Simulation summary

## GaVO<sub>4</sub> (gallium vanadate) (space group Pnc2)
r2SCAN results
hole-polaron mass m<sub>pol</sub>: 11 m_e